According to HISS, IrAl<sub>8</sub> [I4/mmm, tetragonal] (biaxial ε<sub>∥</sub> = -2.25%, (110) plane) has a calculated bandgap of 0.00 eV.
According to r2SCAN meta-GGA, MnO [P63mc] (on the lattice of CdO) has a reflectivity R(λ = 589 nm) of 9.971 %, a n(589 nm) of 1.868, an imaginary refractive index (589 nm) of 0.272, a n(193 nm) of 2.081 and an imaginary refractive index (193 nm) of 1.545. As measured, unstrained MnO (manganosite, Fm-3m) has a refractive index of 2.16 (at 589 nm).
According to r2SCAN meta-GGA, Sr2Ca2AsBiO [I4mm] has a lattice parameter a of 4.725 Å, a c-axis lattice parameter of 16.85 Å, a D<sub>calc</sub> of 4.903 g/cm³, a mean distance to the closest neighbouring atom of 2.762 Å, a shortest Sr–neighbor distance in the first coordination shell of 2.551 Å and a largest Sr–ligand distance in the first coordination shell of 3.419 Å.
According to HSE12, CO2 [P42/mnm] has a calculated minimum direct band gap of 9.253 eV.